Task: estimate the BEEF-vdW result for the (100) surface of IrIn5 (space group I4/mcm) (7.1 Å film) (remark: doubtful: it includes the strain energy of another functional's geometry).
Answer: specific surface energy 0.49 J m⁻²

Q: What does rev-vdW-DF2 give for Ba2N2At (010) (space group C2/c) (4.4 Å thick layer) (remark: doubtful: it includes the strain energy of another functional's geometry)?
A: The specific surface energy is 0.52 J m⁻².

Task: estimate the BEEF-vdW result for the (100) surface of K2CuNbSe4 (space group Fddd) (7.1 Å film) (remark: doubtful: it includes the strain energy of another functional's geometry).
Answer: specific surface energy 0.86 J m⁻²

Task: estimate the GGA-PBEsol result for Ga2V2O7 (110) (space group C2/m) (14.6 Å thick layer).
Answer: specific surface energy 0.90 J m⁻²

Task: estimate the MS0 result for a (11-20) slab of dizirconium carbide (Zr2C) (space group R-3m) (8.3 Å thick layer) (remark: doubtful: it includes the strain energy of another functional's geometry).
Answer: specific surface energy 2.50 J m⁻²

Task: estimate the SCAN+rVV10 result for Be2Hf (11-20) (space group P6/mmm) (9.4 Å thick layer).
Answer: specific surface energy 2.90 J m⁻²

Task: estimate the r²SCAN result for WRh (101) (space group P4/mmm) (4.5 Å thick layer).
Answer: specific surface energy 2.59 J m⁻²

Q: What does HSE06 give for the (010) surface of PdCu4 (space group C2/m) (3.7 Å film) (remark: doubtful: it includes the strain energy of another functional's geometry)?
A: The specific surface energy is 1.45 J m⁻².

Q: What does HISS give for Ca2MgS3 (010) (space group Immm) (13.8 Å thick layer) (remark: doubtful: it includes the strain energy of another functional's geometry)?
A: The specific surface energy is 0.43 J m⁻².

Task: estimate the PET-OMat-S (machine-learned potential) result for Pb3SeTe2 (100) (space group Pmmn) (4.5 Å thick layer).
Answer: specific surface energy 0.16 J m⁻²

Task: estimate the PET-OMAD-S (machine-learned potential) result for Ca3Al2Ge4 (110) (space group C2/m) (15.4 Å thick layer).
Answer: specific surface energy 0.82 J m⁻²

Q: What does r²SCAN give for AgIBr2 (100) (space group C2/m) (11.0 Å thick layer)?
A: The specific surface energy is 0.10 J m⁻².

Q: What does GGA-PBEsol give for Ta2Nb5Co6 (10-11) (space group R-3m) (8.4 Å thick layer)?
A: The specific surface energy is 3.16 J m⁻².

Q: What does r²SCAN give for a (11-20) slab of zinc selenide (ZnSe) (space group R3m) (4.0 Å thick layer)?
A: The specific surface energy is 0.33 J m⁻².
As measured, ZnSe (F-43m) has a surface energy of 0.6 J/m² ((110) face, fracture energy, fracture experiments).

Task: estimate the HSE06 result for Mo2CoNi2Si4 (10-10) (space group P-3m1) (9.8 Å thick layer) (remark: doubtful: it includes the strain energy of another functional's geometry).
Answer: specific surface energy 1.47 J m⁻²

Q: What does MACE-MPA-0 (machine-learned potential) give for Rh6Al2B (111) (space group Fm-3m) (18.0 Å thick layer)?
A: The specific surface energy is 1.96 J m⁻².

Task: estimate the GGA-PBEsol result for the (100) surface of YScGa (space group Pnma) (7.6 Å film).
Answer: specific surface energy 1.45 J m⁻²

Task: estimate the LDA result for ordered Ba0.2Sr0.8O (010) (space group C2/m) (5.5 Å thick layer) (remark: doubtful: it includes the strain energy of another functional's geometry).
Answer: specific surface energy 1.62 J m⁻²

Task: estimate the r²SCAN result for a (010) slab of tantalum diarsenide (TaAs2) (space group C2/m) (5.1 Å thick layer).
Answer: specific surface energy 1.84 J m⁻²

Q: What does GGA-PBEsol give for Cu3Sn2Bi (10-10) (space group P63/mmc) (7.3 Å thick layer)?
A: The specific surface energy is 0.74 J m⁻².

Task: estimate the r²SCAN result for VPd7 (100) (space group I4/mmm) (5.8 Å thick layer).
Answer: specific surface energy 1.81 J m⁻²

Task: estimate the LDA result for the (0001) surface of C40 CrSi2 (space group P6222) (10.5 Å film) (remark: doubtful: it includes the strain energy of another functional's geometry).
Answer: specific surface energy 2.23 J m⁻²

Q: What does GGA-PBEsol give for Ca2AgN (001) (space group Cmcm) (14.6 Å thick layer)?
A: The specific surface energy is 0.64 J m⁻².

Q: What does r2SCAN+D3(BJ)-ATM give for the (11-20) surface of Ta4GaAlC2 (space group P-6m2) (6.2 Å film)?
A: The specific surface energy is 3.06 J m⁻².

Q: What does r2SCAN+SOC give for V5Se4 (101) (space group I4/m) (9.2 Å thick layer) (remark: doubtful: it includes the strain energy of another functional's geometry)?
A: The specific surface energy is 1.33 J m⁻².

Task: estimate the GGA-PBEsol result for Mg3Au2Zn4 (010) (space group C2/m) (4.3 Å thick layer).
Answer: specific surface energy 1.01 J m⁻²

Q: What does PET-OMAD-S (machine-learned potential) give for HfNbSn (001) (space group I4/mmm) (22.7 Å thick layer)?
A: The specific surface energy is 1.03 J m⁻².

Task: estimate the HSE12s result for SrAuAg2 (11-20) (space group R3m) (9.3 Å thick layer) (remark: doubtful: it includes the strain energy of another functional's geometry).
Answer: specific surface energy 0.67 J m⁻²

Task: estimate the r²SCAN result for Ti3Zn2O (001) (space group P4132) (5.1 Å thick layer).
Answer: specific surface energy 2.13 J m⁻²

Q: What does GGA-PBEsol give for TiW2AgAl5 (010) (space group Fmm2) (13.5 Å thick layer)?
A: The specific surface energy is 1.83 J m⁻².

Task: estimate the r²SCAN result for BaRu2O6 (100) (space group Pbam) (12.0 Å thick layer).
Answer: specific surface energy 0.88 J m⁻²

Q: What does HSE06 give for PdAu2Zn6 (001) (space group C2/m) (7.8 Å thick layer) (remark: doubtful: it includes the strain energy of another functional's geometry)?
A: The specific surface energy is 1.09 J m⁻².